When the (213) surface of SrNi2Si2N (I4/mmm) (no spin) is calculated with r2SCAN, the vacuum work function is 3.27 eV.
We ran r2SCAN on the (111) surface of Co3Pt (Pm-3m) and found that its vacuum work function is 5.01 eV.
We ran r2SCAN on a Ti5Si3C(10-10) slab (P63/mcm) and found that its vacuum work function is 4.57 eV.
We ran LDA on a Ta2CTe2(0001) slab (P-3m1) and found that its vacuum work function is 4.52 eV.
We ran r2SCAN on the (221) surface of Ti2NbGe2 (P4/mbm) and found that its vacuum work function is 4.27 eV.
We ran r2SCAN+rVV10 on an A15 Mo3Os(321) slab (Pm-3n) and found that its vacuum work function is 4.40 eV.
We ran r2SCAN on a Nb6GaSn(221) slab (Pm-3) and found that its vacuum work function is 3.91 eV.
We ran r2SCAN on the (101) surface of HgIn2GeN4 (I-42m) and found that its vacuum work function is 4.80 eV.
We ran r2SCAN on a Sc4TiN5(110) slab (I4/mmm) and found that its vacuum work function is 2.61 eV.
When a Rh3BSb(0001) slab (P63/mmc) is calculated with r2SCAN, the vacuum work function is 4.54 eV.
We ran r2SCAN on a TiIr3Al2(0001) slab (P-3m1) and found that its vacuum work function is 4.78 eV.
We ran r2SCAN on the (11-2) surface of Sc5ZrN4 (C2/m) and found that its vacuum work function is 2.60 eV.
When a MoTc2B(021) slab (Cmcm) is calculated with r2SCAN, the vacuum work function is 4.62 eV.
When a ZrCuGe2(102) slab (P4/nmm) is calculated with r2SCAN, the vacuum work function is 4.40 eV.
We ran r2SCAN on a Ta2Cr3Si(130) slab (Cmcm) (non-spin-polarized) and found that its vacuum work function is 4.18 eV.
When a Hf2Zn(102) slab (I4/mmm) is calculated with r2SCAN, the vacuum work function is 4.12 eV.